compound & space group & theory & remark & result & expt. \\
\hline
orthorhombic Fe1 Li1 O10 Se4 & Pnc2, orthorhombic & r2SCAN+U & - & first-order pressure coefficient of the electronic gap 20.4 meV/GPa; calculated dE_g/d ln V -1.14 eV; calculated direct band gap deformation potential ∂E$_{g}$,dir/∂ln V -1.15 eV; slope of ln(magnetic moment) vs. ln(volume) 0.00; bulk modulus under hydrostatic loading 55.9 GPa & - \\
orthorhombic Li2 O7 S2 & Pnma, orthorhombic & DFT-r2SCAN & - & first-order pressure coefficient of the electronic gap 60.9 meV/GPa; calculated dE_g/d ln V -2.32 eV; calculated direct band gap deformation potential ∂E$_{g}$,dir/∂ln V -2.35 eV; bulk modulus under hydrostatic loading 38.1 GPa & - \\
monoclinic LiClO$_{4}$·H$_{2}$O & C2/c, monoclinic & DFT-r2SCAN & - & first-order pressure coefficient of the electronic gap 115 meV/GPa; calculated dE_g/d ln V -3.31 eV; calculated direct band gap deformation potential ∂E$_{g}$,dir/∂ln V -3.09 eV; bulk modulus under hydrostatic loading 28.8 GPa & - \\
monoclinic Ag$_{2}$Mo$_{2}$O$_{7}$ & - & DFT-r2SCAN & - & first-order pressure coefficient of the electronic gap -50.6 meV/GPa; calculated dE_g/d ln V 3.27 eV; calculated direct band gap deformation potential ∂E$_{g}$,dir/∂ln V 3.30 eV; bulk modulus under hydrostatic loading 64.7 GPa & - \\
tetragonal Cr1 Mg1 O10 Si4 & P4/ncc, tetragonal & r2SCAN+U & - & first-order pressure coefficient of the electronic gap -10.6 meV/GPa; calculated dE_g/d ln V 1.25 eV; calculated direct band gap deformation potential ∂E$_{g}$,dir/∂ln V 1.28 eV; slope of ln(magnetic moment) vs. ln(volume) 0.06; bulk modulus under hydrostatic loading 118 GPa & - \\
LiNbO3-type LiTaO$_{3}$ & - & DFT-r2SCAN & - & first-order pressure coefficient of the electronic gap 22.3 meV/GPa; calculated dE_g/d ln V -2.96 eV; calculated direct band gap deformation potential ∂E$_{g}$,dir/∂ln V -3.24 eV; bulk modulus under hydrostatic loading 133 GPa & bulk modulus 125.9 GPa (single crystal, 298 K, constant E, Reuss value from measured single-crystal elastic constants) \\
monoclinic Ca3 Cu1 O6 Rh1 & C2/c, monoclinic & DFT-r2SCAN & - & first-order pressure coefficient of the electronic gap -0.6 meV/GPa; calculated dE_g/d ln V 0.07 eV; calculated direct band gap deformation potential ∂E$_{g}$,dir/∂ln V 0.37 eV; slope of ln(magnetic moment) vs. ln(volume) 0.33; bulk modulus under hydrostatic loading 117 GPa & - \\
rutile FeF2 & P42/mnm & r2SCAN+U & - & first-order pressure coefficient of the electronic gap 17.8 meV/GPa; calculated dE_g/d ln V -1.91 eV; calculated direct band gap deformation potential ∂E$_{g}$,dir/∂ln V -1.81 eV; slope of ln(magnetic moment) vs. ln(volume) 0.06; bulk modulus under hydrostatic loading 107 GPa & bulk modulus 100 GPa \\
orthorhombic KBi(C$_{2}$O$_{4}$)$_{2}$·5H$_{2}$O & Fdd2, orthorhombic & r2SCAN+rVV10 & - & first-order pressure coefficient of the electronic gap -126 meV/GPa; calculated dE_g/d ln V 4.87 eV; calculated direct band gap deformation potential ∂E$_{g}$,dir/∂ln V 4.87 eV; bulk modulus under hydrostatic loading 38.8 GPa & - \\
orthorhombic As1 Li2 Na1 O4 & Pmn2$_{1}$, orthorhombic & DFT-r2SCAN & - & first-order pressure coefficient of the electronic gap 58.2 meV/GPa; calculated dE_g/d ln V -3.32 eV; calculated direct band gap deformation potential ∂E$_{g}$,dir/∂ln V -4.09 eV; bulk modulus under hydrostatic loading 57.1 GPa & - \\
NaScSeS & R3m & DFT-r2SCAN & - & first-order pressure coefficient of the electronic gap -35.8 meV/GPa; calculated dE_g/d ln V 1.82 eV; calculated direct band gap deformation potential ∂E$_{g}$,dir/∂ln V 0.00 eV; bulk modulus under hydrostatic loading 51.0 GPa & - \\
CoSO4 & P3121 & r2SCAN+U & - & first-order pressure coefficient of the electronic gap 8.7 meV/GPa; calculated dE_g/d ln V -0.24 eV; calculated direct band gap deformation potential ∂E$_{g}$,dir/∂ln V -0.41 eV; slope of ln(magnetic moment) vs. ln(volume) 0.02; bulk modulus under hydrostatic loading 27.5 GPa & - \\
rhombohedral Cu1 F6 Rh1 & R$\bar{3}$, rhombohedral & DFT-r2SCAN & - & first-order pressure coefficient of the electronic gap 9.7 meV/GPa; calculated dE_g/d ln V -0.50 eV; calculated direct band gap deformation potential ∂E$_{g}$,dir/∂ln V -0.50 eV; slope of ln(magnetic moment) vs. ln(volume) 0.03; bulk modulus under hydrostatic loading 50.9 GPa & - \\
rhombohedral Ba1 F6 Pt1 & R$\bar{3}$m, rhombohedral & DFT-r2SCAN & - & first-order pressure coefficient of the electronic gap 6.3 meV/GPa; calculated dE_g/d ln V -0.36 eV; calculated direct band gap deformation potential ∂E$_{g}$,dir/∂ln V -0.77 eV; bulk modulus under hydrostatic loading 57.0 GPa & - \\
tetragonal Cu1 Fe1 Se2 & P$\bar{4}$2m, tetragonal & DFT-r2SCAN & - & first-order pressure coefficient of the electronic gap -59.6 meV/GPa; calculated dE_g/d ln V 2.37 eV; calculated direct band gap deformation potential ∂E$_{g}$,dir/∂ln V 2.55 eV; slope of ln(magnetic moment) vs. ln(volume) 0.24; bulk modulus under hydrostatic loading 39.8 GPa & - \\
cubic N1 Sm1 & Fm$\bar{3}$m, cubic & DFT-r2SCAN & 4f levels left out & first-order pressure coefficient of the electronic gap -12.9 meV/GPa; calculated dE_g/d ln V 2.03 eV; calculated direct band gap deformation potential ∂E$_{g}$,dir/∂ln V 3.14 eV; bulk modulus under hydrostatic loading 158 GPa & - \\
monoclinic Ba1 F1 Se1 & C2/m, monoclinic & r2SCAN+rVV10 & - & first-order pressure coefficient of the electronic gap 2.7 meV/GPa; calculated dE_g/d ln V -0.12 eV; calculated direct band gap deformation potential ∂E$_{g}$,dir/∂ln V -0.01 eV; bulk modulus under hydrostatic loading 46.3 GPa & - \\
monoclinic Ga1 In2 S6 Y1 & C2/c, monoclinic & r2SCAN+rVV10 & - & first-order pressure coefficient of the electronic gap -67.7 meV/GPa; calculated dE_g/d ln V 2.71 eV; calculated direct band gap deformation potential ∂E$_{g}$,dir/∂ln V -1.76 eV; bulk modulus under hydrostatic loading 40.0 GPa & - \\
monoclinic ZnAs$_{2}$ & - & DFT-r2SCAN & - & first-order pressure coefficient of the electronic gap 21.4 meV/GPa; calculated dE_g/d ln V -1.29 eV; calculated direct band gap deformation potential ∂E$_{g}$,dir/∂ln V -1.29 eV; bulk modulus under hydrostatic loading 60.3 GPa & bulk modulus 56 GPa \\
hexagonal As1 Ba1 Li1 & P$\bar{6}$m2, hexagonal & r2SCAN+rVV10 & - & first-order pressure coefficient of the electronic gap -9.7 meV/GPa; calculated dE_g/d ln V 0.37 eV; calculated direct band gap deformation potential ∂E$_{g}$,dir/∂ln V 0.37 eV; bulk modulus under hydrostatic loading 38.2 GPa & - \\
triclinic Ca4 Ge4 O20 Ti3 Zr1 & P$\bar{1}$, triclinic & DFT-r2SCAN & - & first-order pressure coefficient of the electronic gap 21.5 meV/GPa; calculated dE_g/d ln V -2.33 eV; bulk modulus under hydrostatic loading 108 GPa & - \\
BaBiF6 & P42/mcm & DFT-r2SCAN & - & first-order pressure coefficient of the electronic gap -15.3 meV/GPa; calculated dE_g/d ln V 0.71 eV; calculated direct band gap deformation potential ∂E$_{g}$,dir/∂ln V -1.17 eV; slope of ln(magnetic moment) vs. ln(volume) 0.04; bulk modulus under hydrostatic loading 46.3 GPa & - \\
monoclinic Cs2 Ge1 Se4 & C2/m, monoclinic & r2SCAN+rVV10 & - & first-order pressure coefficient of the electronic gap -59.1 meV/GPa; calculated dE_g/d ln V 0.96 eV; calculated direct band gap deformation potential ∂E$_{g}$,dir/∂ln V 2.03 eV; bulk modulus under hydrostatic loading 16.3 GPa & - \\
La2ThS5 & Pnma & DFT-r2SCAN & - & first-order pressure coefficient of the electronic gap -23.5 meV/GPa; calculated dE_g/d ln V 1.65 eV; calculated direct band gap deformation potential ∂E$_{g}$,dir/∂ln V 1.65 eV; bulk modulus under hydrostatic loading 70.3 GPa & - \\
tetragonal B1 Ca2 N3 Sr1 & P4/mmm, tetragonal & DFT-r2SCAN & - & first-order pressure coefficient of the electronic gap -9.0 meV/GPa; calculated dE_g/d ln V 0.72 eV; calculated direct band gap deformation potential ∂E$_{g}$,dir/∂ln V 0.69 eV; bulk modulus under hydrostatic loading 80.5 GPa & - \\
orthorhombic Cl4 Fe1 K1 & Pnna, orthorhombic & r2SCAN+U+rVV10 & - & first-order pressure coefficient of the electronic gap -69.7 meV/GPa; calculated dE_g/d ln V 0.98 eV; calculated direct band gap deformation potential ∂E$_{g}$,dir/∂ln V 0.95 eV; slope of ln(magnetic moment) vs. ln(volume) 0.03; bulk modulus under hydrostatic loading 14.1 GPa & - \\
trigonal S2 Se2 Te2 W3 & P3m1, trigonal & r2SCAN+rVV10 & - & first-order pressure coefficient of the electronic gap 1.1 meV/GPa; calculated dE_g/d ln V -0.04 eV; calculated direct band gap deformation potential ∂E$_{g}$,dir/∂ln V -1.33 eV; bulk modulus under hydrostatic loading 34.5 GPa & - \\
monoclinic C$_{10}$H$_{12}$MnN$_{2}$O$_{6}$ & C2/c, monoclinic & r2SCAN+rVV10 & - & first-order pressure coefficient of the electronic gap -19.7 meV/GPa; calculated dE_g/d ln V 0.38 eV; calculated direct band gap deformation potential ∂E$_{g}$,dir/∂ln V 0.38 eV; slope of ln(magnetic moment) vs. ln(volume) 0.01; bulk modulus under hydrostatic loading 19.2 GPa & - \\
C9H14AgN5S3 & P63/m & r2SCAN+rVV10 & - & first-order pressure coefficient of the electronic gap -33.1 meV/GPa; calculated dE_g/d ln V 0.82 eV; calculated direct band gap deformation potential ∂E$_{g}$,dir/∂ln V 0.82 eV; bulk modulus under hydrostatic loading 24.8 GPa & - \\
orthorhombic In1 Sr2 Te5 Y1 & Cmc2$_{1}$, orthorhombic & r2SCAN+rVV10 & - & first-order pressure coefficient of the electronic gap 14.0 meV/GPa; calculated dE_g/d ln V -0.49 eV; calculated direct band gap deformation potential ∂E$_{g}$,dir/∂ln V -0.49 eV; bulk modulus under hydrostatic loading 34.8 GPa & - \\
orthorhombic Cs1 Cu1 Se3 Zr1 & Cmcm, orthorhombic & r2SCAN+rVV10 & - & first-order pressure coefficient of the electronic gap -20.9 meV/GPa; calculated dE_g/d ln V 0.78 eV; calculated direct band gap deformation potential ∂E$_{g}$,dir/∂ln V 0.78 eV; bulk modulus under hydrostatic loading 37.5 GPa & - \\
monoclinic H2 Mn1 O7 P2 & C2/c, monoclinic & r2SCAN+U & - & first-order pressure coefficient of the electronic gap -10.8 meV/GPa; calculated dE_g/d ln V 0.64 eV; calculated direct band gap deformation potential ∂E$_{g}$,dir/∂ln V 0.61 eV; slope of ln(magnetic moment) vs. ln(volume) 0.02; bulk modulus under hydrostatic loading 59.2 GPa & - \\